First-principles data

Crystal; Space group; Case; Theory; Remark; ΔH_f [eV atom⁻¹]
NiAuSn2; No. 59; -; HSE; doubtful: it includes the strain energy of another functional's geometry; -0.2
Zr3CoRuSn3; No. 190; -; r²SCAN; -; -0.5
ruthenium monoboride; No. 71; -; GGA-PBEsol; -; -0.3
TbTlSe2; No. 166; -; r²SCAN; -; -1.6
ScNi2Sb; No. 194; -; HSE; doubtful: it includes the strain energy of another functional's geometry; -0.7
Mn2Ga2Se5; No. 164; -; r²SCAN; "not the ground state; doubtful: it includes the strain energy of another functional's geometry"; -0.8
Te2SeO7; Pmn21; sheet, 1 layer; SevenNet-l3i5+D3(BJ) (machine-learned potential); -; -0.8
V4Mo5; I4/mmm; -; r²SCAN+SOC; doubtful: it includes the strain energy of another functional's geometry; -0.1
TaNbW2Ru4Co8; I4mm; -; rMS-RPBEl; doubtful: it includes the strain energy of another functional's geometry; -0.1
PdTl2Cl6; No. 225; -; rev-vdW-DF2; doubtful: it includes the strain energy of another functional's geometry; -0.9
Y4ZnGa3; No. 44; -; HSE; doubtful: it includes the strain energy of another functional's geometry; -0.7
Sn4BiAsP; P21/m; -; HSE; doubtful: it includes the strain energy of another functional's geometry; 0.1
EuIn2; No. 74; -; HSE; -; -0.6
SnGe2; Imma; -; OFR2; doubtful: it includes the strain energy of another functional's geometry; 0.1
MoNi2; No. 63; -; GGA-PBEsol; -; -0.1
TaV2Pt; Ama2; -; MACE-MPA-0 (machine-learned potential); -; -0.4